hybrid DFT (HSE06) predicts that rhombohedral CoGaS3 (R3m) has a calculated band-gap energy of 2.03 eV.
r2SCAN+rVV10 gives hexagonal Hf4In2AlN2 (P63/mmc) a calculated band-gap energy of 0.00 eV.
hybrid DFT (HSE06) predicts that tetragonal Ra3BaSrO(O2)4 (P4/nmm) has a calculated band-gap energy of 3.93 eV.
hybrid DFT (HSE06) predicts that monoclinic Sr8O7(O2) (C2/c) has a calculated band-gap energy of 4.89 eV.